Computed values

With r2SCAN meta-GGA, we obtain for Pd3Ag3Au2 (space group Immm, #71) an unscreened free-carrier plasma energy ħω_p of 5.64 eV, a minimum unscreened plasma energy over polarizations of 5.19 eV, a −Re(ε)/Im(ε) at a wavelength of 633 nm of 0.51, a solar-weighted absorptance of an optically thick sample of 35 %, a T_lum (film thickness 10 nm) of 31 % and an energy width ΔE of the hyperbolic window of 0.00 eV.

With r²SCAN+rVV10, we obtain for BiSb (space group R-3m) a bismuth electric field gradient (Vzz) of -10.3 ×10²¹ V/m², a bismuth electric field gradient (EFG) asymmetry parameter of 0.00, a magnitude of the Bi quadrupole coupling constant of 105 MHz, a position of the highest-frequency peak in the bismuth NQR spectrum of 17.5 MHz, an antimony electric field gradient (Vzz) of -4.57 ×10²¹ V/m² and an antimony electric field gradient (EFG) asymmetry parameter of 0.00.

Calculations on TlLa2NpO8 (space group P2/m, #10) with r2SCAN meta-GGA yield a per-atom electron population of the occupied Tl(6s) states of 0.9, a VBM-referenced center of mass of the occupied Tl 6s partial DOS of -4.91 eV, a per-atom electron population of the occupied Tl(6p) states of 0.6, a VBM-referenced center of mass of the occupied Tl 6p partial DOS of -2.78 eV, a per-atom electron population of the occupied La(5d) states of 1.1 and a VBM-referenced center of mass of the occupied La 5d partial DOS of -2.60 eV.

With HSE06 hybrid DFT, we obtain for Cs3Sc2PuS6 (space group C2/m) a calculated band gap Eg of 2.23 eV.

Calculations on Mn3Pt (space group P6_3/mmc, #194) with r2SCAN meta-GGA yield a total spin moment M_spin with spin–orbit coupling (SOC) of 3.67 μB per formula unit.

Calculations on Sc3PdSe (space group Cmcm, #63) with r2SCAN meta-GGA yield an intraband plasma frequency of 2.51 eV, a root mean square (RMS) electron velocity on the Fermi surface of 3.00 ×10⁵ m/s, a bulk resistivity × electron mean free path of 24.3 ×10⁻¹⁶ Ω m², a smallest principal plasma frequency of 1.79 eV, a highest plasma frequency ωp in any direction of 3.52 eV and a figure of merit ρλ along the optimal transport axis of 13.1 ×10⁻¹⁶ Ω m².

With r2SCAN meta-GGA, we obtain for Ag2Zn8Al (space group C2/m, #12) a mean atoms-in-molecules (AIM) basin volume for Ag of 17.7 Å^3, a mean atoms-in-molecules (AIM) basin volume for Zn of 14.6 Å^3 and a mean atoms-in-molecules (AIM) basin volume for Al of 12.1 Å^3.

With r2SCAN meta-GGA, we obtain for NaLiSiF6 (space group P312) a me* (∥ ab) of 0.63 m₀ and an electron effective mass along c of 0.61 m₀.